Simulation summary

Formula  Symmetry  System  Method  Remark  Result
Zn3TeN4  I-42m  -  PET-OMat-S (machine-learned potential)  -  formation enthalpy 0.20 eV per atom
NaCuC$_{2}$  P4/mmm, #123  +2% biaxial strain parallel to (110)  PBEsol  doubtful  direction-averaged optical dielectric constant 4.660; long-wavelength index of refraction (isotropic average) 2.159
PbS$_{2}$  I4/mcm, #140  uniaxial strain ε = +3.6% along [100]  HSE06  -  calculated E$_{gap}$ 0.54 eV
Sr$_{4}$PdPt$_{3}$As$_{4}$  C2, #5  -  optB88-vdW  doubtful: it includes the strain energy of another functional's geometry  energy of mixing ΔE$_{mix}$ (reference states: SrPtAs and SrPdAs, both in space group I41md) -1.281 meV per atom